rSCAN gives fcc Ni (spin-restricted) (remark: doubtful: it includes the strain energy of another functional's geometry) a relative energy E_rel (FM-initialized state taken as zero) of 120.6 meV per Ni atom.
DFT (PBE) gives AuNi2 (I4/mmm) (spin-restricted) a relative energy E_rel (FM-initialized state taken as zero) of 29.44 meV per Ni atom.